{"formula": "Cu2O", "sg": "Pn-3m", "case": "Mg on Cu's site next to Mg on Cu's site, charge +2", "xc": "r²SCAN", "remark": "such values missed their lab check, which had only other elements", "initial-state shift in Cu 2p core-electron binding energy (ΔCEBE) from its perfect-crystal value, for a single atom 2.8 Å from the defect center [eV]": 1.03, "initial-state shift in Cu 2p core-electron binding energy (ΔCEBE) from its perfect-crystal value, for a single atom 3.0 Å from the defect center [eV]": 1.06, "Cu 2p binding energy shift from the defect-free crystal in the initial-state approximation, for one atom 3.4 Å from the defect centre (lower value of 2 site types at this distance) [eV]": 0.37, "initial-state ΔE_B(Cu 2p) w.r.t. perfect crystal (one atom at r = 3.4 Å from defect center, higher-valued of 2 site types at this r) [eV]": 1.06, "Cu 2p binding energy shift from the defect-free crystal in the initial-state approximation, for one atom 4.4 Å from the defect centre (lower value of 2 site types at this distance) [eV]": 1.00, "initial-state ΔE_B(Cu 2p) w.r.t. perfect crystal (one atom at r = 4.4 Å from defect center, higher-valued of 2 site types at this r) [eV]": 1.06}